DFT results

orthorhombic Ta3N5 (110)/hexagonal WSe2 (0001); r2SCAN+rVV10; ideal work of separation (W_sep) 0.50 J/m2; minimum interfacial distance 2.89 Å; dipole-induced potential shift at the interface 0.59 eV
tetragonal TaO2 (100)/hexagonal ZnS (0001)A [4H polytype]; r2SCAN+rVV10 (remark: this method failed a lab check: work of separation); ideal work of separation (W_sep) 1.50 J/m2